Calculated properties

Calculations on a freestanding 1.28-nm-diameter nanowire oriented along the [001] direction of moly disilicide [I4/mmm] (Mo₂₅Si₅₀ per period, 75 atoms in total) with r²SCAN yield a fraction of bulk bonds broken in the ideal cut (bond cutoff 3.13 Å) of 16 % and a fraction of undercoordinated atoms in the ideal bulk-cut structure of 64 %.
With GGA-PBEsol, we obtain for a freestanding 0.66-nm-diameter nanowire oriented along the [110] direction of cobalt monoaluminide [Pm3̄m] (Al₆Co₆ per period, 12 atoms in total) a fraction of bulk bonds broken in the ideal cut (bond cutoff 2.93 Å) of 39 % and a fraction of undercoordinated atoms in the ideal bulk-cut structure of 92 %.